Compound & System & Method & Ti 3d character of the excess-electron orbital in the relaxed anion [%] & Excess-electron orbital weight outside the occupied free-atom shells (relaxed anion) [%] & r_rms (added-electron orbital, anion at its optimized geometry) [Å] \\
\hline
gaseous TiHF2 & name: difluorohydridotitanium & ωB97M-V//ωB97X-D3(BJ) & 93 & 5 & 1.1 \\